## tetragonal TiSn₂O₄ (space group P4₂/mbc)
DFT (r2SCAN) results
valence-band hole effective mass within the ab plane: 1.0 m₀
hole mass parallel to the c-axis: 1.5 m₀

## orthorhombic Na₂GeO₃ (space group Cmc2₁)
DFT (r2SCAN) results
hole effective mass along the a axis: 3.3 m₀
hole mass parallel to the c-axis: 4.0 m₀
hole effective mass along [010]: 6.7 m₀